Simulation summary

Pt$_{3}$Hf$_{2}$ in I4/mmm was studied in GGA-PBEsol, where its formation energy from the elements equals -1.1 eV atom⁻¹.
Within GGA-PBEsol, HgSn$_{3}$Pb$_{2}$Te$_{6}$ in Cm is found to have a formation energy from the elements of -0.3 eV atom⁻¹.
Within SevenNet-0 (machine-learned potential), AgMgCsO$_{2}$ in Cmme is found to have a formation energy from the elements of -1.4 eV atom⁻¹.
Within WC, TiHfCN in Pmma (remark: doubtful: it includes the strain energy of another functional's geometry) is found to have a formation energy from the elements of -1.2 eV atom⁻¹.
Within DFT-LDA, W$_{4}$La$_{2}$SiGe$_{3}$C$_{2}$ in I4mm (remark: doubtful: it includes the strain energy of another functional's geometry) is found to have a formation energy from the elements of -0.4 eV atom⁻¹.
Within rVV10, ReWSSe$_{3}$ in Pmn2$_{1}$ is found to have a formation energy from the elements of -0.4 eV atom⁻¹.
Ca$_{2}$SrI$_{6}$ in P$\bar{6}$ was studied in r2SCAN meta-GGA, where its formation energy from the elements equals -1.9 eV atom⁻¹.
Within DFT-LDA, Rb2NaP in P63/mmc is found to have a formation energy from the elements of -0.3 eV atom⁻¹.
In3P2N in I-4m2 was studied in TM, where its formation energy from the elements equals 0.0 eV atom⁻¹.
BiBa$_{6}$Sb$_{2}$Br$_{3}$ in C2/m was studied in SevenNet-0 (machine-learned potential), where its formation energy from the elements equals -1.5 eV atom⁻¹.
Within r2SCAN meta-GGA, Zn$_{2}$NbHf in Fm$\bar{3}$m is found to have a formation energy from the elements of -0.1 eV atom⁻¹.
Within rev-vdW-DF2, AuSr$_{2}$Si in Amm2 is found to have a formation energy from the elements of -0.6 eV atom⁻¹.
CuAgBa$_{2}$ in P4/mmm was studied in DFT-LDA, where its formation energy from the elements equals 0.0 eV atom⁻¹.
Within TM, InIr$_{2}$Mg in Fm$\bar{3}$m is found to have a formation energy from the elements of -0.3 eV atom⁻¹.
Within GGA-PBEsol, Al$_{4}$GaP$_{5}$ in I$\bar{4}$m2 is found to have a formation energy from the elements of -0.5 eV atom⁻¹.
Within MACE-MPA-0 (machine-learned potential), MoTaN$_{2}$ in Pmma is found to have a formation energy from the elements of -0.7 eV atom⁻¹.
Within DFT-LDA, Zn$_{2}$AlSbSO$_{5}$ in P1 (remark: doubtful: it includes the strain energy of another functional's geometry) is found to have a formation energy from the elements of -1.8 eV atom⁻¹.
Al$_{5}$As$_{2}$Sb$_{3}$ in R3m was studied in GGA-PBEsol, where its formation energy from the elements equals -0.2 eV atom⁻¹.
Within r2SCAN meta-GGA, PbLi$_{2}$GeSe$_{2}$S$_{2}$ in Fmm2 is found to have a formation energy from the elements of -0.9 eV atom⁻¹.
WRuIrCo in Pmmm was studied in HSE06 hybrid DFT, where its formation energy from the elements equals 0.0 eV atom⁻¹.
ZnNiP in P4/nmm was studied in PET-OMat-S (machine-learned potential), where its formation energy from the elements equals -0.3 eV atom⁻¹.
Within vdW-DF2, AlInLi$_{2}$S$_{4}$ in I$\bar{4}$ is found to have a formation energy from the elements of -1.4 eV atom⁻¹.
YLaP$_{2}$ in P4/mmm was studied in mBEEF, where its formation energy from the elements equals -1.8 eV atom⁻¹.
PtIrTiMg in I$\bar{4}$m2 was studied in RPA@r²SCAN, where its formation energy from the elements equals -0.8 eV atom⁻¹.
Within LAK, ZrInZn2 in P4/mmm is found to have a formation energy from the elements of -0.3 eV atom⁻¹.
Cu$_{2}$TiCa in P4/mmm was studied in MS2 (remark: doubtful: it includes the strain energy of another functional's geometry), where its formation energy from the elements equals 0.0 eV atom⁻¹.
Within HSE06 hybrid DFT, HfLaN$_{2}$ in R$\bar{3}$m is found to have a formation energy from the elements of -1.6 eV atom⁻¹.
Within MACE-MPA-0 (machine-learned potential), MgCd2ZnS4 in Pm is found to have a formation energy from the elements of -0.9 eV atom⁻¹.
ZnCaSi$_{3}$ in I4mm was studied in N12, where its formation energy from the elements equals -0.2 eV atom⁻¹.
Sr2TeH2 in I4/mmm was studied in GGA-PBEsol, where its formation energy from the elements equals -1.1 eV atom⁻¹.
Within PET-OMAD-S (machine-learned potential), Al$_{2}$Pd in P$\bar{6}$2m is found to have a formation energy from the elements of -0.6 eV atom⁻¹.
Within GGA-PBEsol, In$_{2}$ScYN$_{4}$ in R3m is found to have a formation energy from the elements of -0.9 eV atom⁻¹.